Calculated properties

amorphous In-Ga-Zn-O (In:Ga:Zn = 10:1:1), O atom (bonded to 2 In, 1 Ga and 1 Zn; to 3 In and 1 Ga without the defect; 2.40 Å from the defect) at an O vacancy holding two H (charge +2; as one H on metal and a hydroxyl; the missing O was bonded to 2 Ga and 1 Zn; nearest metals Ga at 1.8 Å, Zn at 1.9 Å, Ga at 2.8 Å, Ga at 3.2 Å and In at 3.5 Å) | HSE06 on r2SCAN geometries (remark: such values missed their lab check; a learned potential made the glass; the sign means little, as η is near 1) | nuclear quadrupole coupling constant C_Q of ¹⁷O: 1.92 MHz
amorphous In-Ga-O with In:Ga = 1:2, In atom (bonded to 5 O; 3.96 Å from the defect) at an O vacancy holding one H (charge +1; as H on metal; the missing O was bonded to 3 In and 1 Ga; nearest metals Ga at 1.9 Å, In at 2.1 Å, In at 2.3 Å, In at 2.7 Å and In at 3.6 Å) | r²SCAN (remark: not checked against measurements; a learned potential made the glass; without the cell's charged background, about 0.2 eV higher per unit of positive charge; with the core hole its sign may differ) | In 1s binding energy shift in the initial-state approximation, relative to the In mean in the pristine film: 0.27 eV | initial-state contribution to the In 1s binding energy shift, referenced to the same atom with no defect present: 0.12 eV
short-circuited Rh/o-Hf₀.₅Zr₀.₅O₂/Rh heterostructure (polar Pca2_1 phase, all layers (111)-oriented), 6 cation planes thick, ordered alloy, fcc Rh strained to fit the film, abrupt single-domain model, polarization counted from cubic fluorite, polarized from bottom to top, with one O vacancy just above cation plane 1 from the bottom (by its place in the cubic fluorite), on a site that is threefold in the bulk, one per 45 Å², neutral cell | LDA on r2SCAN+rVV10 geometries (remark: not checked against measurements; the vacancy moved to another sort of site, and these values are for that one) | VFE (uncorrected, relative to O₂ at 0 K): 3.19 eV
silicon carbide (space group P6₃mc, hexagonal), interstitial helium at the basal 30° Shockley partial with an silicon core, 4H polytype, Burgers vector 1/3⟨1-100⟩, line along ⟨11-20⟩, glide plane (0001), core structure: glide set, with its core atoms paired along the line, one defect per 12.3 Å of line | r²SCAN | shortest interatomic distance from He in the bulk crystal (charge state 0): 2.01 Å | net charge on the helium atom from Löwdin population analysis, for the bulk defect with total charge 0: 0.11 e | defect-induced volume change upon relaxation in the bulk, charge 0: 3.5 Å³